DFT results

| Compound | Space group | System | Theory | Result |
|---|---|---|---|---|
| MnCu6In | R-3m | - | r²SCAN | site magnetic moment (max.) 3.95 μB; μ0M 0.49 T; absolute DOS spin polarization at EF 8 %; magnetic energy difference ΔE = E_other − EFM (lowest-energy other order) 4 meV per magnetic atom |
| PuW2O7 | Cmc2_1 | - | r²SCAN | crystallographic density Dx 9.55 g/cm^3; E_compound − E_competing phases 94 meV/atom; atomisation energy per atom 6.46 eV/atom; density of states at the Fermi level 0.14 per eV per atom |
| K2TlSbI6 | R3 | - | HSE | calculated bandgap energy 2.1 eV |
| SrTh2O4(O2) | P6_3/mmc | - | r²SCAN | average volume per atom 15 Å3/atom |
| RbCrO2 | R-3m | - | r2SCAN+rVV10 | crystallographic density Dx 5.49 g/cm^3; E_compound − E_competing phases 20 meV/atom; atomisation energy per atom 4.66 eV/atom |
| Cs3SbTe4 | P-42_1c | - | r²SCAN | average volume per atom 50 Å3/atom |
| ZnPdTeO6 | P312 | gap: HSE06, wavelength: 589, thickness: 500 | r2SCAN with independent particles and HSE06's gap | high-frequency dielectric constant ε∞ in the independent-particle approximation 5.45 |
| Ba2AcBiO6 | Fm-3m | - | DD-r2SCANH with spin-orbit coupling | calculated bandgap energy 4.2 eV |